Computed values

formula & symmetry & theory & resistivity times mean free path along worst axis [×10⁻¹⁶ Ω m²] \\
\hline
Hf3TiZn2 & P4mm, No. 99 & r²SCAN & 23.9 \\